Task: estimate the r2SCAN meta-GGA result for a Zn atom (bonded to 4 O; to 5 O without the defect; 2.32 Å from the defect) at an O vacancy (charge +2; the missing O was bonded to 2 Ga and 2 Zn; nearest metals Ga at 2.1 Å, Zn at 2.2 Å, Zn at 2.3 Å, Ga at 2.3 Å and In at 3.4 Å) in amorphous InGaZnO4 quenched at 3 K/ps (remark: not checked against measurements; a learned potential made the glass; without the cell's charged background, about 0.2 eV higher per unit of positive charge; with the core hole its sign may differ).
Answer: Zn 1s BE shift (initial state only) vs. mean Zn BE of the defect-free film 0.41 eV and initial-state zinc 1s core-electron binding energy minus that of the same atom without the defect 0.68 eV